Computed values

[r2SCAN] near-interface Ga dangling bond (3 × N back bonds) with NH2 added, Si3N4 on polar GaN faces, 0.6 Å into the GaN from interface 1, the Ga face, (0001), of GaN against Si3N4 (remark: one site in one model; the site was built around H, so may be tight; a lower structure may be missing; its depth differs with its charge; not checked against measurements): binding energy (positive if bound) relative to a free NH2 radical (charge 0 before and after) = 2.75 eV, binding energy (positive if bound) relative to a free NH2 radical (Fermi level at the VBM of GaN) = 0.88 eV, binding energy (positive if bound) relative to a free NH2 radical (Fermi level at mid-gap of GaN) = 2.06 eV, binding energy (positive if bound) relative to a free NH2 radical (Fermi level at the CBM of GaN) = 2.75 eV